First-principles data

The etch step *PH2 + *PH → *P + PH3(g) (PH3 forming from PH2 and a neighbouring PH; once the site has reacted with 3 HCl) on clean (110) facet of GaP (simulation cell of 1.25 nm²) was studied in r2SCAN+rVV10 (remark: its k-points omit Γ, so the gap may be too wide; the initial surface may have a lower form), where its vacuum-referenced highest occupied eigenvalue of the slab prior to the step equals -6.33 eV and its position of the slab's lowest empty level prior to reaction, with the vacuum level set to zero equals -4.52 eV.

Within r2SCAN+rVV10, the etch step XeF2(g) → 2 F (each on 1 Ge) + Xe (near the surface, with no covalent bond to it) (XeF2 breaking its Xe-F bond) on bare Ge(111), with adatoms and rest atoms (2×2) (simulation cell of 1.66 nm²) (remark: its k-points omit Γ, so the gap may be too wide) is found to have a vacuum-referenced highest occupied eigenvalue of the slab prior to the step of -4.79 eV and a position of the slab's lowest empty level prior to reaction, with the vacuum level set to zero of -4.20 eV.

The etch step *Ga + *NH2 + HCl(g) → *Ga-Cl + NH3(g) (HCl turning NH2 into NH3; once the site has reacted with 1 HCl) on GaN(10-10), with one NH2 on each top Ga and one H on each top N (0.99 nm² cell) was studied in r2SCAN+rVV10 (remark: includes the relief of any strain from the step before; other bonds change too), where its highest occupied eigenvalue of the reacted slab, referenced to the vacuum level, with no gas-phase products present equals -6.34 eV, its lowest unoccupied energy level of the slab relative to vacuum after the reaction step and removal of any gaseous product equals -4.28 eV and its outward dipole difference per cell, μ$_{final}$ − μ$_{initial}$, between the surfaces after and before the step, with any gaseous product desorbed equals -0.68 e Å.

Within r2SCAN+rVV10, the etch step *La + *OH + HCl(g) → *La-Cl + H2O(g) (HCl turning OH into H2O) on hydroxylated hexagonal La2O3(0001), with 10.0 OH per nm² (1.20 nm² cell) (remark: the surface has many forms, and lower ones may exist; the surface is metastable, as it has a lower form) is found to have a vacuum-referenced highest occupied eigenvalue of the slab prior to the step of -4.61 eV, a position of the slab's lowest empty level prior to reaction, with the vacuum level set to zero of -0.85 eV, a highest occupied eigenvalue of the reacted slab, referenced to the vacuum level, with no gas-phase products present of -4.85 eV and a lowest unoccupied energy level of the slab relative to vacuum after the reaction step and removal of any gaseous product of -0.92 eV.

The etch step (*NH)(*O)Si(OH)2 + H2O(g) → (*O)Si(OH)3 + *NH2 (H2O breaking the Si-N back bond, with a neighbouring group of the surface as the proton's relay; once the site has reacted with 1 H2O) on amorphous Si2N2O with 1.7 NH2, 3.4 OH and 3.4 NH per nm² (at the Si that starts bonded to O at 1.62, O at 1.63, O at 1.66 and N at 1.71 Å, whose 1.71 Å bond breaks, 1.18 nm² cell) was studied in r2SCAN+rVV10 (remark: one patch of a glass that a learned potential made; one site of one small amorphous model; the surface is metastable, as it has a lower form), where its vacuum-referenced highest occupied eigenvalue of the slab prior to the step equals -5.32 eV and its position of the slab's lowest empty level prior to reaction, with the vacuum level set to zero equals -0.92 eV.

Within r2SCAN+rVV10, the etch step (*O)3SiCl + Cl2(g) → (*O)2SiCl2 + *OCl (Cl2 breaking the Si-O back bond) on (101) face of low cristobalite (SiO$_{2}$) bearing 4.9 Cl atoms per nm² (simulation cell of 1.63 nm²) is found to have a vacuum-referenced highest occupied eigenvalue of the slab prior to the step of -8.57 eV, a position of the slab's lowest empty level prior to reaction, with the vacuum level set to zero of -1.77 eV and a transition-state shift in the cell's outward dipole moment, referenced to the surface before the step of -0.06 e Å.

Within r2SCAN+rVV10, the etch step (*Ge)(*Si)SiF2 + HF(g) + H2O(g) → (*Ge)SiF3 + *SiH + H2O(g) (HF breaking the Si-Si back bond, with H2O as the proton's relay; once the site has reacted with 1 HF) on Si$_{0.5}$Ge$_{0.5}$(100)(2×1) with two H per dimer (one on each atom) (at the Si coordinated before reaction to two F (1.60, 1.61 Å), one Si (2.35 Å) and one Ge (2.39 Å), the 2.35 Å bond breaking, 1.22 nm² cell) (remark: its k-points omit Γ, so the gap may be too wide; one random arrangement of the alloy) is found to have a vacuum-referenced highest occupied eigenvalue of the slab prior to the step of -5.23 eV, a position of the slab's lowest empty level prior to reaction, with the vacuum level set to zero of -3.51 eV and a highest occupied eigenvalue of the reacted slab, referenced to the vacuum level, with no gas-phase products present of -5.34 eV.

Within r2SCAN+rVV10, the etch step (*C)SiH3 → *CH + SiH2(g) (SiH2 leaving; once the site has reacted with 2 H2) on H/4H-SiC(0001) at a coverage of one H on every surface Si site (simulation cell of 0.98 nm²) (remark: may include the relief of strain in an etched pit; on the hexagonally stacked one of this polytype's two terraces) is found to have a highest occupied eigenvalue of the reacted slab, referenced to the vacuum level, with no gas-phase products present of -6.03 eV, a lowest unoccupied energy level of the slab relative to vacuum after the reaction step and removal of any gaseous product of -3.24 eV and an outward dipole difference per cell, μ$_{final}$ − μ$_{initial}$, between the surfaces after and before the step, with any gaseous product desorbed of 0.01 e Å.